Calculated properties

Within DFT (PBE), Zr₉Co₂As₄ in P4/mbm is found to have a volume of 18.9 Å³ per atom.

Sr₂AlTaO₆ (strontium aluminum tantalate) in P4/mmm (+1.2% shear strain between [001] and [100]) was studied in DFT (PBE), where its mean distance to the nearest neighbour equals 2.101 Å, its shortest distance from Sr to its first shell of neighbours equals 2.603 Å and its longest distance from Sr to its first shell of neighbours equals 3.015 Å.

SnSi₃O₈ in R3m (on the lattice of GeSi3O8) was studied in hybrid DFT (HSE06), where its computed smallest direct gap equals 5.641 eV.

YPaO₄ in I4₁/amd (+3% biaxial strain in the (001) plane) was studied in DFT (r2SCAN), where its strain normal to the (001) plane equals -1.442 %.